Simulation summary

MS1 gives NaLiPd3O4 (Imm2) (remark: doubtful: the cell and its end members may not have kept one structure) an excess enthalpy over a mechanical mixture of Immm Na₂Pd₃O₄ and Immm Li₂Pd₃O₄ of 5.385 meV/atom.